Calculated properties

PBEsol gives Zn$_{3}$S$_{2}$Se in I-4m2 (biaxially strained by -1% in the (001) plane) a hole mass (harmonic mean over directions) of 0.312 m_e, an energy relative to the unstrained cell of 1.376 meV/atom and a mean in-plane stress, positive in tension of -0.895 GPa.
PBEsol predicts that MgCd2Se3 in P21 (+1% uniaxial strain along [010], other dimensions held) (remark: doubtful: it relaxed to a cell whose proportions differ from the given one's by over 8%) has a hole mass (harmonic mean over directions) of 0.313 m_e, an energy relative to the unstrained cell of 0.602 meV/atom and a uniaxial stress, positive in tension of 0.697 GPa.
LDA gives Cs2LiLuCl6 in R-3m (+2.4% uniaxial strain along [11-20], other dimensions held) a hole mass (harmonic mean over directions) of 1.621 m_e, an energy relative to the unstrained cell of 1.717 meV/atom and a uniaxial stress, positive in tension of 0.957 GPa.
PBEsol predicts that B2Al5As5Sb2 in R3m has a hole mass (harmonic mean over directions) of 0.280 m_e.